Simulation summary

1. GeSe (I4/m): r²SCAN+rVV10 shifted to the HSE06 gap n<sub>∞</sub> 4.00, high-frequency relative permittivity 16.0, n(589 nm) 5.04, Δn(λ → ∞) 1.684, birefringence value (Δn) at λ = 589 nm 2.273, direct-transition absorption onset at α = 1 × 10⁴ cm⁻¹ 1.52 eV [experiment: GeSe (Pnma): refractive index 4.25 (at 589 nm)]